Computed values

crystal & symmetry & case & theory & remark & energy ħω_pl of the lowest plasma resonance (highest-conductivity or mean polarisation) [eV] \\
\hline
Ca4YIr & I4/m & - & r²SCAN, for the best-conducting or the mean polarisation & above a zero of ε1 at 0.73 eV that is too damped to count & 10.04 \\
LaYNi$_{4}$As$_{4}$ & #123 & - & r²SCAN, for the best-conducting or the mean polarisation & above a zero of ε1 at 2.07 eV that is too damped to count & 16.80 \\
Sr$_{8}$TiSb & #129 & wavelength: 555, thickness: 10 & r²SCAN, for the best-conducting or the mean polarisation & - & 4.17 \\
La4Al3 & P6/mmm & - & r²SCAN, for the best-conducting or the mean polarisation & above a zero of ε1 at 1.07 eV that is too damped to count & 11.65 \\